Q: What does rMS-RPBEl give for CuGa2Te4 (space group P-42m, #111)?
A: The density of states within about 0.2 eV of the Fermi level is 0.500 states/eV per atom and the energy relative to the Fmm2 structure is 3.79 meV/atom.

Task: estimate the PET-OMat-S (machine-learned potential) result for TaReGe (space group P-62m).
Answer: bulk modulus 227 GPa

Task: estimate the DFT-r2SCAN result for In6PAs5 (space group C222, #21) (biaxially strained by +2% in the (100) plane).
Answer: lattice constant a 5.941 Å, lattice constant b 18.58 Å, lattice constant c 6.197 Å, density 5.312 g/cm³, mean distance to the nearest neighbour 2.629 Å and shortest distance from In to its first shell of neighbours 2.593 Å

Q: What does DFT-PBEsol give for YAgSe2 (space group C2/m)?
A: The transverse speed of sound in a polycrystal is 1.831 km/s and the elastic Debye temperature is 209.2 K.

Q: What does rev-vdW-DF2 give for Mg2Sc2S3Te2 (space group P-3m1, #164) (cell parameters taken from Mg2Al2S3Te2)?
A: The calculated band gap is 1.33 eV.

Q: What does DFT-PBEsol give for ZrMoN2 (space group P3m1, #156)?
A: The formation energy is -1.12 eV per atom.

Task: estimate the DFT-PBEsol result for ZrTa2W8 (space group C2/m).
Answer: calculated band gap 0.00 eV

Task: estimate the DFT-PBEsol result for Cs2RuF6 (space group Fm-3m, #225).
Answer: volume 20.1 Å³ per atom

Q: What does WC give for TaW2Cu (space group Fm-3m, #225)?
A: The formation energy is 0.42 eV per atom.

Q: What does EAM (force field) give for WCo3Al2 (space group P4/mmm, #123) (remark: doubtful: it relaxed to a cell whose proportions differ from the given one's by over 8%; without LO-TO splitting)?
A: The highest zone-center phonon is 291 cm⁻¹.

Q: What does MS-PBEl give for VMoPtNi (space group Pmmm, #47) (remark: doubtful: it includes the strain energy of another functional's geometry)?
A: The formation energy is -0.34 eV per atom.

Q: What does r2SCAN+D3(BJ) give for SiSSe (space group P2_1/c, #14) (uniaxially strained by -1% along [001])?
A: The onset of strong absorption (10 per μm) is 3.810 eV, the reflectance at 589 nm is 17.94 %, the refractive index at 589 nm is 2.470, the extinction coefficient at 589 nm is 0.000, the refractive index at 193 nm is 2.500 and the extinction coefficient at 193 nm is 1.604.